Computed values

| compound | symmetry | system | theory | remark | result |
|---|---|---|---|---|---|
| calcium metavanadate | C2/m | (001)-plane biaxial strain: -4.5%, cell clamped out of plane | PBEsol | - | wavenumber of the lowest-lying optical phonon at the Brillouin zone centre (negative if imaginary) 120.3 cm^-1; relative permittivity ε_r (electronic contribution, averaged over directions) 4.080; n_avg (long-wavelength limit, mean over directions) 2.020 |
| Ag4SbSn | P4/mmm | - | r2SCAN | without LO-TO splitting | ω_max(Γ) 148 cm^-1 |
| LuMgNO | Pmma | - | DD-RSH-CAM | - | calculated bandgap 3.28 eV |
| MnAl2S2Se2 | P1 | - | HSE06 | doubtful: two programs disagree under PBEsol | mean NN distance 2.327 Å; average nearest-neighbor distance at the 4-coordinate Al site 2.329 Å |
| InMg2Rh3 | Cmmm | - | PBEsol+SOC | - | calculated bandgap 0.00 eV |
| Ta4Nb4MnFe | Cmmm | +2.4% uniaxial strain along [010] | HSE06 | - | D(E) averaged from about 0.2 eV below to about 0.2 eV above E_F 0.553 states/eV per atom; uniaxial tensile stress (negative in compression) 4.819 GPa |
| Ti2Co | I4/mmm | at 2 GPa | r2SCAN | - | wavenumber of the lowest-lying optical phonon at the Brillouin zone centre (negative if imaginary) 215.1 cm^-1 |
| AuCaPtSr | F-43m | - | r2SCAN | - | electron-phonon resistivity at 300 K 14.2 μΩ-cm |
| AgPdTi6 | Pm-3 | - | PBEsol | - | K_0 141 GPa |
| RhV2 | Fd-3m | in the unit cell of Fe2Rh | r2SCAN | - | mean NN distance 2.519 Å; average nearest-neighbor distance at the 6-coordinate V site 2.382 Å |
| CsF6Ge2Na | Pm | - | r2SCAN | without LO-TO splitting | ω_max(Γ) 569 cm^-1 |
| InGa3N2As2 | R3m | - | PET-MAD-S 1.6 (machine-learned potential) | without LO-TO splitting | ω_max(Γ) 575 cm^-1 |
| AsCl3Mg3 | Pm-3m | - | r2SCAN | - | ΔE_f -1.60 eV atom⁻¹ |
| InAl2B2N5 | Imm2 | - | r2SCAN | - | ΔE_f -0.84 eV atom⁻¹ |
| Al2CoFe | Fm-3m | under 10 GPa | PET-OMAD-S (machine-learned potential) | without LO-TO splitting | ω_max(Γ) 394 cm^-1 |
| PtSSe | C2/m | biaxial ε_∥ = +2.4%, (100) plane | PET-OMat-S+D3(BJ) (machine-learned potential) | without LO-TO splitting | ω_max(Γ) 316 cm^-1 |